Crystal; System; Method; Remark; Result
Ti_5 on clean Si(100)-p(2×2) with buckled dimers; lowest flat-lying form; r2SCAN+rVV10; "an atom lies within the surface; the flat form isn't level"; "shortest Ti-Ti distance in the cluster 2.70 angstrom; shortest interatomic distance to Si in the surface 2.42 angstrom; sum of the Hirshfeld spin moments of the cluster atoms 3.8 μ_B; energy to detach the cluster from the support with its shape held frozen (positive if bound) 17.05 eV"
a 5-atom Ti cluster on bare tetragonal W2N(001), of the β-Mo2N type; lowest flat-lying form; DFT-PBEsol; the surface is metastable, as it has a lower form; "shortest Ti-Ti distance in the cluster 2.68 angstrom; shortest interatomic distance to N in the surface 1.92 angstrom; overall charge state of the cluster from Bader charge analysis 3.56 e; sum of the Hirshfeld spin moments of the cluster atoms 0.0 μ_B; energy to detach the cluster from the support with its shape held frozen (positive if bound) 20.17 eV"
5-atom Ti cluster on the Ru(0001) surface; lowest heaped or upright form; r2SCAN+rVV10; -; "shortest Ti-Ti distance in the cluster 2.65 angstrom; shortest interatomic distance to Ru in the surface 2.30 angstrom; overall charge state of the cluster from Bader charge analysis 3.68 e; sum of the Hirshfeld spin moments of the cluster atoms 3.0 μ_B; energy to detach the cluster from the support with its shape held frozen (positive if bound) 18.07 eV"
Ti_4 cluster on the clean Ta-terminated θ-TaN(0001) surface; lowest flat-lying form; DFT-PBEsol; -; "shortest Ti-Ti distance in the cluster 2.59 angstrom; shortest interatomic distance to Ta in the surface 2.63 angstrom; overall charge state of the cluster from Bader charge analysis 1.40 e; sum of the Hirshfeld spin moments of the cluster atoms 0.4 μ_B; energy to detach the cluster from the support with its shape held frozen (positive if bound) 14.71 eV"
titanium cluster (n = 6) on a monolayer WSe₂ support; lowest flat-lying form; r2SCAN+rVV10; the flat form isn't level; "shortest Ti-Ti distance in the cluster 2.35 angstrom; shortest interatomic distance to Se in the surface 2.40 angstrom; overall charge state of the cluster from Bader charge analysis 3.01 e; sum of the Hirshfeld spin moments of the cluster atoms 1.4 μ_B; energy to detach the cluster from the support with its shape held frozen (positive if bound) 5.87 eV"